Simulation summary

Formula, Space group, Case, Method, Remark, Result
Ti2Cr2C3, C2/m, -, LDA, -, DOS near E_F (about ±0.2 eV) 0.676 states/eV per atom
tetragonal CsAuBr3 perovskite, I4/mmm, "(100) surface, 15.3 Å film", r2SCAN, -, valence band maximum below the vacuum level 6.41 eV
Mg5Zn, P4/mmm, "(110) face, 8.9 Å film", r2SCAN, -, surface energy σ 0.78 J/m^2
YSc2Hf3C3N3, Cm, -, TM, doubtful: it includes the strain energy of another functional's geometry, formation energy from the elements -1.40 eV atom⁻¹
Ni2CuAl2, R3m, "(11-20) surface, 6.7 Å film", PBEsol, -, computed VBM–CBM gap 0.00 eV
Pd5HgSe, P4/mmm, "iodine-on-selenium substitution, 1 in 4", r2SCAN, -, length of lattice vector a 4.063 Å; length of lattice vector c 7.188 Å; average distance from the dopant site to its 8 nearest neighbors 2.649 Å; relative change in volume per atom 2.255 %
RuB2, Pmmn, -, PBEsol+DMFT, -, largest screened d-shell local moment in the paramagnetic phase 0.034 Bohr magnetons; largest instantaneous d-electron local moment 1.503 Bohr magnetons
BaSr2RhO5, Immm, "(100) surface, 3.8 Å film", r2SCAN, -, valence band maximum below the vacuum level 2.66 eV